First-principles data

[PW91] RuNiSi2 [P4/mmm], at 3 GPa: mean density of states in a window of roughly ±0.2 eV centred on EF = 0.329 states/eV per atom, Fermi-surface average of vF = 4.873 10⁵ m/s
[DFT-LDA] B20 cobalt monosilicide [#198]: V/N = 10.4 Å³/atom
[PET-MAD-S 1.6 (machine-learned potential)] ordered Sn0.5Ge0.1Si0.4 [#160], +2% (11-20) biaxial strain: energy difference ΔE with respect to the unstrained lattice = 6.960 meV per atom, mean in-plane stress (negative in compression) = 2.011 GPa
[GGA-PBE] Ti2CrB2 [#127] (remark: without LO-TO splitting): ω_max(Γ) = 717 cm⁻¹
[DFT-LDA] Mg2TiGeO6 [#146], [0001] axis strained uniaxially by -0.8%: calculated minimum direct energy gap = 3.250 eV
[vdW-DF-cx] CuNiBr4, ultrathin sheet: work function Φ = 6.07 eV
[GGA-PBE] CoNi3Si8 [#123]: mean density of states in a window of roughly ±0.4 eV centred on EF = 0.210 states/eV per atom
[rev-vdW-DF2] 1T-hafnium diselenide, -1.5% (0001) biaxial strain (remark: without LO-TO splitting): ω_max(Γ) = 222 cm⁻¹
[GGA-PBE] Y6FeNi [Pmc21]: net spin moment = 0.01 Bohr magnetons per atom
[r²SCAN] W3Mo5 [C2], -1.2% biaxial strain in the (001) plane: calculated bandgap energy = 0.00 eV
[GGA-PBEsol] BiRuO3 [#161]: enthalpy of formation = -0.99 eV atom⁻¹
[GGA-PBE] BiVBr6, ultrathin sheet: highest spin moment of any atom = 1.931 μB
[DFT-LDA] ordered Sn0.875Si0.125 [#156]: V/N = 31.1 Å³/atom
[r²SCAN] ordered Mg0.5Cd0.5Ge0.5Si0.5O3 [#146], -3% (0001) biaxial strain (remark: doubtful): hole effective mass (harmonic mean over directions) = 1.659 m_0
[GGA-PBEsol] Ga3As2Sb [#10]: V/N = 20.2 Å³/atom
[PET-OMat-S (machine-learned potential)] ordered Sn0.5Ge0.5 [#194], under 4.5 GPa: V/N = 23.2 Å³/atom